Crystal; Functional; Remark; Result
hexagonal MoS2(0001)/tetragonal AlInAs2(112) [zincblende (110)] stack; r2SCAN+rVV10; -; "interfacial work of separation 0.25 J/m²; shortest interatomic distance across the interface 3.18 Å; potential step due to the interface dipole 0.12 eV"
Bi(0001) on TiSi2(001) (C54 structure); r2SCAN+rVV10; -; "interfacial work of separation 1.05 J/m²; contact angle 0 deg; interfacial distance 2.45 Å"
CoY/SiO2 interface; r2SCAN with HSE06 band edges; "a learned potential made the glass; doubtful"; Schottky barrier height for holes 6.176 eV
hexagonal LaGa2(0001)/cubic C(111) stack; r2SCAN+rVV10; -; shortest interatomic distance across the interface 2.53 Å
cubic CdS(110) deposited on trigonal SrMg2As2(10-11); r2SCAN+rVV10 with HSE06 band edges; -; "valence band discontinuity ΔEv (positive if higher in CdS) -1.09 eV; conduction band discontinuity ΔEc (positive if higher in CdS) -0.84 eV"
Pm-3m TmMg(110) on Fm-3m Mg2Sn(111); r2SCAN+rVV10; -; "shortest interatomic distance across the interface 2.80 Å; potential step due to the interface dipole 0.78 eV"
epitaxial HfO2 in contact with Si(001), with 4 added O atoms; r2SCAN with dielectric-dependent hybrid r2SCAN band edges; this method failed its lab check; "valence band discontinuity ΔEv (positive if higher in Si) 4.86 eV; CBM of HfO2 above the VBM of Si 1.50 eV"
Na on ZnTe(110); r2SCAN meta-GGA; -; interfacial energy σ -2.95 J/m²